Computed values

In3Al3P4As2 in P3m1, #156 was studied in DFT-r2SCAN, where its electron band mass equals 0.35 mₑ. KAlSe2 in I4/mcm, #140 (-1.2% biaxial strain in the (001) plane) was studied in DFT-r2SCAN, where its electron band mass equals 0.24 mₑ. Within DFT-PBEsol, ordered TaPtAl0.5In0.5 in P-4m2, #115 is found to have an electron band mass of 0.19 mₑ. Hf2SnS4Se2 in P3m1, #156 (at 1 GPa) was studied in HSE06+D3, where its electron band mass equals 0.47 mₑ. Within r2SCAN-L, Pb2H6Zn in P21/c is found to have an electron band mass of 0.33 mₑ. Within DFT-r2SCAN, GaInO3 in P2/m, #10 is found to have an electron band mass of 0.28 mₑ. Within DFT-PBEsol, Ba2Sr2TiGeS8 in Pm, #6 is found to have an electron band mass of 1.22 mₑ. PbZrO3 in Amm2, #38 (+3% shear strain between [100] and [010]) was studied in mBJ, where its electron band mass equals 0.42 mₑ. Within rev-vdW-DF2, I2Br in C2, #5 (+1% uniaxial strain along [100], other dimensions held) is found to have an electron band mass of 0.71 mₑ. Within DFT-HSE06, Sc2S2Te in Immm, #71 (+3% biaxial strain in the (001) plane) is found to have an electron band mass of 0.63 mₑ. Within DFT-PBEsol, Mg6Te5Se in C2/m, #12 (-1.2% uniaxial strain along [010]) (remark: doubtful) is found to have an electron band mass of 0.22 mₑ. C8H22N2O20 in P-1 was studied in rVV10 (remark: doubtful), where its electron band mass equals 6.98 mₑ.